Computed values

According to HSE06, AlCuTeSe in Cc, no. 9 has a calculated E_g^dir of 2.22 eV.

At the HSE06 level, Al4GeO8 in C2/m, no. 12 shows a calculated E_g^dir of 6.01 eV.

According to HSE06, Ba4IrO6 (barium iridium oxide) in R-3c, no. 167 has a calculated E_g^dir of 1.56 eV and a bandgap calculated with spin–orbit coupling (SOC) of 1.47 eV.

According to HSE06, Hg4ZnS5 in R3m has a calculated E_g^dir of 0.70 eV and a bandgap calculated with spin–orbit coupling (SOC) of 0.68 eV.